First-principles data

Calculations on the etch step (*O)3SiBr + HF(g) → (*O)3SiF + HBr(g) (HF replacing Br) on α-cristobalite SiO₂(101) surface with 4.9 single silanols/nm² (1.63 nm² cell) with transition-state theory on HSE06-D3(BJ)//r2SCAN+rVV10 (remark: r2SCAN+rVV10 missed its lab check on barriers) yield a log10 of the rate constant in s⁻¹ for passage from the adsorbed state through the TS at 25 °C of -15.9, a log10 of the rate constant in s⁻¹ for passage from the adsorbed state through the TS at 250 °C of -3.8 and a log10 of the rate constant in s⁻¹ for passage from the adsorbed state through the TS at 600 °C of 2.7.
With transition-state theory on HSE06-D3(BJ)//r2SCAN+rVV10, we obtain for the reaction O-H* + ZnMe2 → O-ZnMe* + CH4 (first ligand exchange) on hydroxylated rutile SnO₂(110) with 4.7 terminal OH and 4.7 bridging OH per nm² (1.29 nm² cell) (remark: r2SCAN+rVV10 missed its lab check on barriers; sensitive to the slab's thickness) a common logarithm of the rate constant in s⁻¹ for the adsorbed reactant to cross the barrier at 300 °C of 9.8 and a common logarithm of the rate constant in s⁻¹ for the adsorbed reactant to cross the barrier at 400 °C of 10.2.
Calculations on the reaction Si-H* + BMe3 → Si-BMe2* + CH4 (ligand exchange on a hydrogen-ended surface) on H/Si(100)-(2×1) with one H at each end of every dimer (1.18 nm² cell) with transition-state theory on HSE06-D3(BJ)//r2SCAN+rVV10 with a ωB97M-V cluster correction (remark: not checked against measurements) yield a lg(k/s⁻¹) for passage over the barrier from the adsorbed state at 300 °C of -0.2 and a lg(k/s⁻¹) for passage over the barrier from the adsorbed state at 400 °C of 1.3.
Calculations on the reaction N-H* + Co(iPr-amd)2 → N-Co(iPr-amd)* + HiPr-amd (first ligand exchange; iPr-amd = N,N'-diisopropylacetamidinato) on β-Si₃N₄(0001) surface with 6.0 NH₂/nm² and 6.0 NH/nm² (1.50 nm² cell) with transition-state theory on ωB97M-V//r2SCAN+rVV10 (remark: r2SCAN+rVV10 missed its lab check on barriers; a higher saddle may lie on the way; the products lie above the transition state) yield a common logarithm of the rate constant in s⁻¹ for the adsorbed reactant to cross the barrier at 100 °C of 6.4, a common logarithm of the rate constant in s⁻¹ for the adsorbed reactant to cross the barrier at 200 °C of 7.6, a common logarithm of the rate constant in s⁻¹ for the adsorbed reactant to cross the barrier at 300 °C of 8.4 and a common logarithm of the rate constant in s⁻¹ for the adsorbed reactant to cross the barrier at 400 °C of 8.9.